{"formula": "clean Si(001)-2×1, strained by −3.0% in its plane, with its top layer of Sb", "case": "reaction 2 Sb (top layer) → Sb2(g) + a dimer vacancy (desorption of a group V dimer) at the two atoms of one dimer (bare Sb and bare Sb), lateral cell area of 2.22 nm²", "xc": "r2SCAN+rVV10", "TS bond length r(Sb–Si), shortest of 4 bonds broken in the reaction [angstrom]": 2.89, "TS bond length r(Sb–Si), longest of 4 bonds broken in the reaction [angstrom]": 3.55, "lower bound on the imaginary frequency of the transition state [cm^-1]": 156}